Calculated properties

| Compound | Space group | Method | Ratio of absorption cross-section to particle volume for a small sphere suspended in water at wavelengths of 400 to 700 nm [μm²/μm³] | Ratio of absorption cross-section to particle volume for a small sphere suspended in water at wavelengths of 700 to 1350 nm [μm²/μm³] |
|---|---|---|---|---|
| Ag₃Au₈Cu₂ | P2/m, no. 10 | DFT (r2SCAN) | 30 | 1.6 |